DFT results

Compound  System  Functional  Remark  Quadrupole coupling C_Q of ¹⁷O [MHz]  Field-gradient asymmetry η
amorphous InGaZnO4 (cooled at 3 K/ps)  O atom (bonded to 1 In and 2 Ga; 2.93 Å from the defect) at interstitial H (charge -1; as H on metal; nearest metals Zn at 1.7 Å, Zn at 1.9 Å, In at 2.2 Å, Ga at 2.7 Å and Ga at 3.1 Å)  r²SCAN  such values missed their lab check; a learned potential made the glass; usually not the lowest form at this charge; includes a lasting rearrangement of the glass  5.77  0.43